Computed values

## an isolated pair of neutral Co and Pt atoms, lowest electronic state found, spin-unrestricted
scalar-relativistic ωB97M-V results
remark: unlike r2SCAN's
net number of unpaired spins (0.6 Å apart): 3

## amorphous Al2O3 surface at a coverage of 7.2 F atoms per nm², surface Al atom (bonded to 4 O; 2.7 Å below the surface's top heavy atom)
r2SCAN on r2SCAN+rVV10 geometries results
remark: one small patch, and a learned potential made the glass; the surface is metastable, as it has a lower form
Bader charge of Al (ground state): 2.49 e
Bader charge of Al (with the core hole, counting its charge): 2.94 e

## the aqueous oxidation of the In-As bond of InCl2(H2O)-AsH2 (a cluster model of InAs) by H2O2, 3 further explicit waters, etchant at 1 mol/L, multistep oxidation
PBE0-D3(BJ)/SMD//B3LYP-D4 results
remark: this method missed its lab check; the change with temperature is unreliable; B3LYP-D4 and ωB97M-V disagree, so the saddle may be misplaced; the metal has fewer neighbors than in many solids, so may react far more easily than its film; the metal may hold too few waters; ωB97M-V's barriers on metals are below measured ones
log10 of the Eyring rate per bond in s⁻¹ (80 °C, 1 mol/L of etchant): -1.6

## gas-phase reaction MoO2Br2 + HI → MoO2BrI + HBr
CCSD(T)//ωB97X-D3(BJ) results
remark: the same calculation in ωB97M-V missed its lab check on transition metals' reaction enthalpies
reaction enthalpy at 298 K: 0.6 kJ/mol

## a-HfO2 slab with 6.7 surface OH per nm², inhibitor layer of butylamine (bound by BuNH2 + OH* → C4H10N* + H2O), 1.19 nm² cell
rev-vdW-DF2//r2SCAN+rVV10 results
remark: r2SCAN+rVV10 missed its lab check on layers' densities and losses; one patch of a glass that a learned potential made; the full layer is unfavourable at 200 °C and 100 Pa
saturation coverage (until sites run out or further molecules gain over 0.5 eV less than the first): 4.2 molecules per nm²

## non-crystalline Ga2O3, O atom (bonded to 3 Ga; 2.80 Å from the defect) at an O vacancy holding one H (charge +1; as H on metal; the missing O was bonded to 3 Ga; nearest metals Ga at 1.7 Å, Ga at 1.9 Å, Ga at 2.1 Å, Ga at 3.3 Å and Ga at 3.4 Å)
r²SCAN results
remark: such values missed their lab check; a learned potential made the glass
quadrupole coupling C_Q of ¹⁷O: 6.56 MHz
field-gradient asymmetry η: 0.06

## loss of one H atom from adsorbed CH3CHCH2 to the Ni(111) surface, leaving CH3CHCH* and H*
harmonic transition-state theory on optB88-vdW//rev-vdW-DF2 results
remark: the same calculation in rev-vdW-DF2 missed its lab check on barriers
log10 of the forward rate constant in s⁻¹ (200 °C): 7.9
log10 of the forward rate constant in s⁻¹ (300 °C): 8.8
log10 of the forward rate constant in s⁻¹ (400 °C): 9.5
log10 of the backward rate constant in s⁻¹ (300 °C, per site at unit coverages): 8.1
log10 of the reaction probability per collision from the gas (300 °C): -0.1

## monoclinic zirconia (space group P2_1/c), Re atom occupying a Zr lattice site (ReZr), net spin 0 μB at charge +3 and 1 μB at charge +2
r²SCAN results
remark: such values missed their lab check
emission width at 0 K (electron capture at charge +3): 0.52 eV